{"formula": "Mo in place of one Si atom in the top plane of the Si-terminated CoSi2(111) surface", "case": "Mo relaxes off the site", "xc": "r²SCAN+rVV10 on rescaled rev-vdW-DF2 geometries", "remark": "the same calculation in rev-vdW-DF2 missed its lab check on pure metals; the thin clean slab is slightly more stable with its upper planes slid", "substitution energy (Mo taken from solid Mo, Si returned to solid Si) [eV]": 1.09, "segregation energy (from the like site 6.1 Å deep, negative if this site is favored) [eV]": 0.45}
{"formula": "Cl in place of one Si atom 2.7 Å below the Si-terminated IrSi(011) surface", "case": "axes b < a < c", "xc": "rev-vdW-DF2", "remark": "this method missed its lab check on pure metals; a whole plane shifted sideways, so it may depend on the slab's size", "substitution energy (Cl taken from gaseous HCl minus ½ H2, Si returned to solid Si) [eV]": 4.60}
{"formula": "S substituting for one Mo atom at a depth of 1.1 Å in Si-terminated tetragonal MoSi2(112)", "case": "S moves off-site on relaxation", "xc": "BEEF-vdW on rescaled rev-vdW-DF2 geometries", "remark": "the same calculation in rev-vdW-DF2 missed its lab check on pure metals; metastable, as the impurity lies lower away from the site", "substitution energy (S taken from gaseous H2S minus H2, Mo returned to solid Mo) [eV]": 2.23, "segregation energy (from the like site 5.0 Å deep, negative if this site is favored) [eV]": -2.72}
{"formula": "single Hf-for-Ta substitution 1.3 Å under the terminating Al plane of Al3Ta(110)", "xc": "r²SCAN+rVV10 on rescaled rev-vdW-DF2 geometries", "remark": "the same calculation in rev-vdW-DF2 missed its lab check on pure metals", "substitution energy (Hf taken from solid Hf, Ta returned to solid Ta) [eV]": -0.25, "segregation energy (from the like site 4.0 Å deep, negative if this site is favored) [eV]": -0.17}